Calculated properties

| compound | space group | method | mean atomic volume [Å³ per atom] |
|---|---|---|---|
| Cd3TeS2 | C2 | DFT-PBEsol | 24.2 |
| Ba2N2Cl | C2/c | r²SCAN+D3(BJ)-ATM | 23.3 |